First-principles data

Formula & Functional & Remark & Result \\
\hline
Ti2AlN(0001) (P63/mmc) contact on ZnGeO3(0001) (R-3) & r2SCAN+rVV10 with HSE06 band edges & this method failed a lab check: a barrier's change between two metals on one substrate & n-type Schottky barrier -0.327 eV; p-type Schottky barrier 4.79 eV \\
Bi(0001) on LaScO3(001) (orthorhombic perovskite structure) & r2SCAN+rVV10 with HSE06 band edges & - & n-type Schottky barrier 3.07 eV \\